Simulation summary

Formula, Symmetry, System, Theory, Result
Cu4Au5Zn, "P4/mmm, #123", -, r2SCAN, D(E_F) with spin-orbit interaction 0.29 per eV per atom
Ni2B, C2/m, -, r2SCAN, energy width ΔE of the hyperbolic window 0.00 eV; mean imaginary dielectric constant ε₂ due to interband transitions at wavelengths of 800 to 2500 nm 42
Sc2Co3Rh, "P63/mmc, #194", -, r2SCAN, Bader volume averaged over Sc sites 10.7 Å3; Bader volume averaged over Co sites 14.8 Å3; Bader volume averaged over Rh sites 20.5 Å3
SrPd4Bi12, Im-3, -, r2SCAN+rVV10, absorption cross section per unit volume of a small sphere in water from 400 to 700 nm 15 μm²/μm³; absorption cross section per unit volume of a small sphere in water from 700 to 1350 nm 3.8 μm²/μm³
K2CuNbS4, "Fddd, #70", -, r2SCAN+rVV10, Pugh's ductility index (B/G) 2.10; longitudinal acoustic velocity 3.72 km/s; transverse sound velocity 2.01 km/s; average sound velocity 2.24 km/s; θ_D 226 K; minimum lattice thermal conductivity κ_min 0.50 W m-1 K-1
SrTaIr, P4/nmm, -, r2SCAN, K_0 60 GPa
Y2Mg3Ni2, Cmmm, -, r2SCAN, ρλ along the worst axis 15.6 ×10⁻¹⁶ Ω m²
Sr2MgCl6, "P21/c, #14", -, r2SCAN+rVV10 shifted to the HSE06 gap, absorption threshold for vertical transitions at α = 1 μm⁻¹ 7.06 eV; theoretical absorption onset energy minus bandgap 0.10 eV; absorption threshold for vertical transitions at α = 10 μm⁻¹ 7.62 eV; absorption coefficient at 589 nm from direct transitions 0.00 per μm; ideal solar conversion efficiency of a 0.5 micron thick PV cell without phonon-assisted absorption 0.0 %
CrPS, P213, -, r2SCAN, magnetic moment per atom 1.0 μB per atom
Zr3Ti3Ge2Si, "P-62m, #189", -, r2SCAN, shear modulus 85.2 GPa; elastic modulus 212 GPa; transverse contraction ratio 0.25; theoretical density 6.07 g cm⁻³; bulk modulus (K) 139 GPa; elastic anisotropy index Aᵁ 0.49
HfMoSn, "I4mm, #107", -, r2SCAN, D(E_F) with spin-orbit interaction 0.17 per eV per atom
SrLa4As5, Immm, -, r2SCAN+rVV10, position of the reflectivity dip 460 nm; reflectance at the local minimum of the reflection spectrum 26 %
ZrSeI, "Pmmn, #59", -, r2SCAN+rVV10, absorption cross section per unit volume of a small sphere in water from 400 to 700 nm 14 μm²/μm³; absorption cross section per unit volume of a small sphere in water from 700 to 1350 nm 14 μm²/μm³
La8SnGe5, "I-4, #82", Mössbauer hyperfine parameters of 119Sn, r2SCAN, Sn Mössbauer isomer shift with respect to CaSnO3 or SnO2 1.94 mm/s; nuclear quadrupole splitting of Sn -0.42 mm/s; electric field gradient V_zz at Sn 5.05 ×10²¹ V/m²; η of the EFG at Sn 0.00
Pd8GaSn2, "Immm, #71", -, r2SCAN, mean Bader effective charge Q_B of Pd -0.29 e; mean Bader effective charge Q_B of Ga 0.66 e; mean Bader effective charge Q_B of Sn 0.81 e
Ba2AuAl6Si4, "R-3m, #166", -, r2SCAN, formation energy from the elements -0.4 eV per atom